DFT results

olivine-type GeNaO4Sm, T = 300 K
functional: r²SCAN
phonon frequency below which 50% of the heat is carried: 51 cm^-1
phonon frequency below which 90% of the heat is carried: 131 cm^-1

K4Y3SbSe8 (R-3m), at 300 K
functional: r²SCAN+rVV10
phonon frequency below which 50% of the heat is carried: 55 cm^-1
phonon frequency below which 90% of the heat is carried: 133 cm^-1